| compound | case | method | remark | reaction energy (from the separated reactants to the adsorbed products) [eV] |
|---|---|---|---|---|
| amorphous HfO$_{2}$ with 6.7 OH per 100 Å² of surface | reaction [C2H5S2]* + HfCl4 → Cl* + [C2H5S2]HfCl3 at a full inhibitor layer of 1,2-ethanedithiol (bound by ethanedithiol + OH* → C2H5S2* + H2O; 3.3 per nm²), 1.19 nm² supercell | HSE06-D3(BJ)//r2SCAN+rVV10 | not checked against measurements; one patch of a glass that a learned potential made | -1.44 |